Calculated properties

ZnBe2S3 in Cmc21, #36 by HSE06 → calculated direct gap E_g^dir 4.91 eV